DFT results

wolframite InTaO₄, under +0.75% shear between [100] and [010] by DFT-PBEsol → E(ε) − E(0) 0.154 meV per atom, τ 0.554 GPa